First-principles data

InMgPO4 [Pna2_1] by r2SCAN => formation energy -2.3 eV atom⁻¹
CuLaGeTe3 [Cmcm] by HSE06 => calculated energy band gap 0.9 eV
Na2SiS3 [Cmc21] by r²SCAN, for one domain at 0 K => magnitude of d33 along [001] 6.4 pC/N
CdBaGeS4 [I-4] by r2SCAN => hole effective mass in the heaviest direction 1.22 m0, energy separation to the next band at the valence band maximum 0.67 eV, smallest vertical energy difference between the electron band and the next band near the CB edge 1.57 eV, minimum energy spacing between the highest and second-highest valence bands near the band edge 0.61 eV
Hf2PtN2Br4 [C2/m] by r²SCAN+rVV10 => calculated energy band gap 1.4 eV
Li2CdSiTe4 [P-42m] by HSE06 => total magnetic moment per atom 0.0 μB per atom
double perovskite barium calcium tungsten oxide [Fm-3m] by r2SCAN => ρ 6.65 g cm⁻³, cohesive energy Ec 6.19 eV atom⁻¹
BiBaTe3 [P4/nmm] by r²SCAN+rVV10 => average volume per atom 36 Å^3/atom
MgLi2Ge3 [P2/m] by r²SCAN, for the best-conducting or the mean polarisation => lowest plasmon resonance energy (max-conductivity or avg. polarization) 15.26 eV
NaLuO2 [R-3m] by HSE06 => calculated smallest direct gap 5.59 eV
rock-salt MnN [Fm-3m] by PBEsol, harmonic => PBEsol frequency of the lowest zone-center optical mode (imaginary given as negative) 352 cm⁻¹, highest Γ-point phonon frequency without LO-TO splitting (PBEsol) 388 cm⁻¹, lowest phonon frequency at cell-doubling q-points (PBEsol, negative if imaginary) -86 cm⁻¹, GGA-PBEsol frequency of the leading phonon instability (negative, 0 if absent) -86 cm⁻¹, maximum phonon frequency (PBEsol) 526 cm⁻¹
AlAu7AgCu2O2 [R3m] by r²SCAN+rVV10 => formation energy -0.7 eV atom⁻¹
zirconium(IV) oxide (ZrO2) [P4_2/nmc] by DD-r²SCANH with spin-orbit coupling => DD-r2SCANH minimum direct gap minus fundamental gap 0.08 eV
Hg3CeSe2F6 [P321] by HSE06 => calculated smallest direct gap 1.75 eV
iodine(I) chloride (ICl) [Cmcm] by r²SCAN+rVV10 => total magnetic moment per atom 0.0 μB per atom
ThLaP2 [P4/mmm] by PBEsol => formation energy -1.6 eV atom⁻¹